Task: estimate the optB88-vdW//rev-vdW-DF2 result for δ-Pd2Al3 (remark: counts from a falsely ferromagnetic state of an element).
Answer: formation enthalpy at 298 K including harmonic vibrational contributions -0.787 eV atom⁻¹

Task: estimate the PBEsol result for the polar Pca2₁ phase of HfO2 with 6.25 cat.% Al and 6.25 cat.% Nb ((001) film at -2% biaxial strain, one quasi-random Hf28Al2Nb2O64 cell, single domain, axis 1 the long one and 3 along the polarization as counted from fluorite) (remark: not checked against measurements).
Answer: e33 -0.77 C/m2, e31 -1.29 C/m2, e32 -1.54 C/m2, e15 -0.22 C/m2 and e24 0.68 C/m2

Task: estimate the LAK + Boltzmann transport with a constant mean free path result for hexagonal HfReSi (P-62m) (r2SCAN structure) (remark: the same calculation in r2SCAN missed its lab check; so anisotropic that a polycrystal's value can lie far from the mean).
Answer: apparent charge-carrier density from the modulus of the mean Hall constant at 295 K 0.362 ×10²² cm⁻³ and Hall mobility per nm of mean free path at 295 K 4.80 cm2/V·s

Task: estimate the r2SCAN result for an O atom (bonded to 1 In and 2 Ga at 1.85 to 2.20 Å) in a-InGaZnO (In:Ga:Zn = 5:1:3) (defect-free, quenched sample 2) (remark: such values missed their lab check; a learned potential made the glass).
Answer: ¹⁷O C_Q 4.87 MHz and electric field gradient asymmetry parameter 0.20